Calculated properties

MgAl2Se3S (Cm) / TM / CBM effective mass: 0.31 m_e
CsLiCu2Br4 (I222) / EV93 / CBM effective mass: 0.58 m_e
Cs2AgAuF6 (I4/mmm) / OFR2 / CBM effective mass: 1.32 m_e
SrCaB4C4 (I422) / DFT-LDA / CBM effective mass: 0.82 m_e
SbAt3 (R-3) / v2-sregTM / CBM effective mass: 0.33 m_e
FrLuSe2 (R-3m) / r2SCAN+rVV10 / CBM effective mass: 0.41 m_e
CrS2 (chromium disulfide) (R3m) / DFT-LDA / CBM effective mass: 1.32 m_e
Sn4Cd4S4TeSe3 (Fmm2) / r2SCAN meta-GGA (remark: doubtful) / CBM effective mass: 0.26 m_e